{"compound": "tetragonal Al1 In1 P2", "space_group": "P4̄m2, #115", "system": "Nb at the In position", "method": "DFT (r2SCAN)", "QTAIM charge of the Nb atom with the defect in the +2 charge state [e]": 1.62, "QTAIM charge of the Nb atom with the defect in the +1 charge state [e]": 1.50, "QTAIM charge of the Nb atom with the defect in the 0 charge state [e]": 1.34, "QTAIM charge of the Nb atom with the defect in the -1 charge state [e]": 1.22}